Calculations on Ni8Si2B [C2/m, No. 12] with DFT-r2SCAN yield a permittivity at 633 nm (ε1) of -3.8 and a permittivity at 633 nm (ε2) of 19.
With DFT-r2SCAN, we obtain for NbNiAs2 [Pnma, No. 62] a permittivity at 633 nm (ε1) of 5.5 and a permittivity at 633 nm (ε2) of 19.
With DFT-r2SCAN, we obtain for TaPd6Te [P4/mmm] a permittivity at 633 nm (ε1) of 6.6 and a permittivity at 633 nm (ε2) of 28.
Calculations on Ca2Au4SnGe3 [P-4m2, No. 115] with DFT-r2SCAN yield a permittivity at 633 nm (ε1) of -2.2 and a permittivity at 633 nm (ε2) of 9.6.